First-principles data

(10-10)-oriented AlN whose outermost Al atoms each carry one OH and whose outermost N atoms each carry one H, intact adsorbed SiH2Cl2, areal coverage of 1.08 per square nanometer | r2SCAN on r2SCAN+rVV10 geometries (remark: the surface is metastable, as it has a lower form) | shift of the vacuum level by the adsorbate (relative to the adsorbate-free surface): 0.83 eV
amorphous In-Ga-Zn-O (In:Ga:Zn = 1:2:1), O atom (bonded to 3 In and 1 Ga; 3.71 Å from the defect) at an O vacancy with one H 3.9 Å away (charge -1; as H on metal; the missing O was bonded to 1 In and 2 Ga; the metals nearest to the vacant site are In at 1.4 Å, Ga at 1.7 Å, Zn at 2.2 Å, Ga at 2.8 Å and Zn at 3.6 Å) | DFT (r2SCAN) (remark: such values missed their lab check; a learned potential made the glass; metals trap two of the electrons, and in HSE06 such forms are almost never as stable as charge +1; the sign means little, as η is near 1) | quadrupole coupling C_Q of ¹⁷O: 2.24 MHz | field-gradient asymmetry η: 0.96